wurtzite AlN [P63mc], Be on Al's site next to Ti on Al's site, charge +1, spin 1/2, about Cs symmetry, nucleus: Ti with 4 N at 1.91 Å, part of the defect, 5.0 Å from the atom with the most spin by DFT-HSE06 (remark: transition-metal guests' couplings missed their lab check) -> isotropic hyperfine parameter a for ⁴⁷Ti -1.89 MHz, axial component of the ⁴⁷Ti hyperfine tensor, (A∥ − a_iso)/2 -0.14 MHz
rutile TiO2, palladium-on-titanium substitution, charge -2, spin 1, about D2h symmetry, nucleus: Ti with 6 O at 1.86 to 2.00 Å, 3.57 Å from the atom with the most spin, mean of 4 alike by DD-PBE0 on HSE06 geometries (remark: hardly checked against measurements for such a metal; much of the isotropic part may be the PAW potential's error; the orbital term is left out, and may be large) -> isotropic hyperfine parameter a for ⁴⁷Ti 0.99 MHz
tetragonal SrTiO3 [I4/mcm], Na on Sr's site next to Na on Sr's site, charge -1, spin 1/2, about C1 symmetry, nucleus: Ti with 6 O at 1.84 to 2.09 Å, 2.07 Å from the atom with the most spin, mean of 2 alike by DFT-HSE06 (remark: this charge is never the stable one; some of the distortion may be the host's own) -> isotropic hyperfine parameter a for ⁴⁷Ti 3.27 MHz, axial component of the ⁴⁷Ti hyperfine tensor, (A∥ − a_iso)/2 -0.21 MHz, ⁴⁷Ti quadrupolar coupling constant -11.3 MHz, EFG asymmetry parameter η 0.81, integrated spin magnetization in the atom's Voronoi volume -0.026 electrons, spin-up minus spin-down s occupation in the atom's PAW sphere -0.001 electrons